Calculated properties

crystal & symmetry & theory & calculated bandgap [eV] \\
\hline
Ir$_{4}$PtAl$_{5}$ & P4/mmm, #123 & rSCAN & 0.00 \\